- ordered Ba₀.₅Sr₀.₅Te (space group R3m), (112̄0) slab, film thickness 4.7 Å: r2SCAN+D4 specific surface energy 0.53 J m⁻²
- CoV (space group P63/mmc), (10-10) surface, 4.1 Å film: PBEsol specific surface energy 3.16 J m⁻²
- CsNa₂F₃ (space group Immm), (010) slab, film thickness 11.4 Å: PBEsol ionisation energy 6.00 eV
- HSbS₂ (space group P1̄), neutral Vac(S) (next to 1 Sb), simulation box of 32 atoms: r2SCAN+D3(BJ) calculated largest Eg near the Fermi energy 1.428 eV, calculated energy gap between occupied and unoccupied states 1.428 eV
- KCNS (space group Pbcm), (010) slab, film thickness 13.1 Å: PBEsol ⟨dNN⟩ 1.713 angstrom, film thickness (nucleus to nucleus) 11.98 angstrom, minimum distance between any two atoms 1.186 angstrom
- Sc₂Rh₄Cu₂B (space group I4/mmm), C(B), sublattice concentration 1/4: PBEsol DOS near EF (about ±0.4 eV) 0.306 states/eV per atom
- WO₂Cl₂ (space group Cc), nanosheet, 1 monolayer: r²SCAN ionisation energy 8.39 eV
- Ti₄NbGe₃ (space group I4/mcm): PET-MAD-S 1.6 (machine-learned potential) bulk modulus B 124 GPa
- La₆PtZn₅ (space group Cmmm), (010) slab, film thickness 7.8 Å: r²SCAN ⟨dNN⟩ 3.145 angstrom, film thickness (nucleus to nucleus) 5.611 angstrom, minimum distance between any two atoms 3.116 angstrom
- Ta₂Ru₃IrAl₂ (space group P4mm): HSE06 DOS near EF (about ±0.2 eV) 0.343 states/eV per atom
- YGe (space group I4₁/amd), (001) slab, film thickness 10.6 Å: LDA work function Φ 2.96 eV
- Ru₂Al₃ (space group I4/mmm), In(Ru), sublattice concentration 1/10: r²SCAN DOS near EF (about ±0.4 eV) 0.273 states/eV per atom
- ScAs₃S₆ (space group P2₁/m), Sn(As) (site 1 of 3), sublattice concentration 1/12: HSE06+D3(BJ) calculated energy gap between occupied and unoccupied states 0.000 eV
- BeZnTe₂ (space group Pna2₁), (010) slab, film thickness 8.2 Å: PBEsol+U (remark: doubtful: it includes the strain energy of another functional's geometry) specific surface energy 0.37 J m⁻²
- MgGa₂Al₂ (space group I4/mmm), (100) slab, film thickness 8.2 Å: PBEsol+D3(BJ) (remark: doubtful: it includes the strain energy of another functional's geometry) specific surface energy 1.23 J m⁻²
- GeSiCSn (space group Cm), Ga(Si) (site 3 of 3), x_Ga = 8.33%: optPBE-vdW DOS near EF (about ±0.4 eV) 0.106 states/eV per atom
- Rh2NiAl (space group Fm-3m), Pt substituting for Ni, 1 in 8: PBEsol+DMFT maximum PM-phase persistent d-shell moment 0.573 μB, largest instantaneous d-shell magnetic moment 1.184 μB
- Sc2SiO5 (space group I41/amd): MACE-MPA-0 (machine-learned potential) volume 12.7 Å³ per atom
- Mn₂FeGa (space group F4̄3m), (110) slab, film thickness 8.0 Å: PBEsol (remark: doubtful: the cells may be in different spin or electronic states, so their differences needn't come from the stated change) magnetic moment 0.55 Bohr magnetons per atom
- Ti₂Ru (space group I4/mmm), (100) slab, film thickness 6.1 Å: r²SCAN ⟨dNN⟩ 2.491 angstrom, film thickness (nucleus to nucleus) 4.488 angstrom, minimum distance between any two atoms 2.469 angstrom
- LaPdGe₂ (space group Cmcm), (001) slab, film thickness 4.4 Å: r²SCAN work function Φ 3.99 eV
- U₂N₂Te (space group P3̄m1), neutral Vac(U), simulation box of 30 atoms: HISS total spin magnetic moment of the cell 18 μB, maximum atom-resolved spin moment 1.651 μB
- Pt₃Se₄ (space group I4₁/amd), Sb(Pt) (6-fold site), sublattice concentration 1/12: HSE06 DOS near EF (about ±0.4 eV) 0.271 states/eV per atom
- Mg3Y2Co2 (space group P2/m): optB88-vdW DOS near EF (about ±0.4 eV) 0.865 states/eV per atom